First-principles data

Formula, Case, Functional, Remark, Atom-to-atom standard deviation σ of the Ta 4f chemical shift (initial state) [eV]
a-Ta₂O₅ between two TiN(001) contacts (5.2 extra O/nm²), mean line of the regular Ta atoms 3 to 5.5 Å from the metal in the amorphous Ta2O5 in a stack, PBEsol on r²SCAN geometries, one small model of the interface, 0.29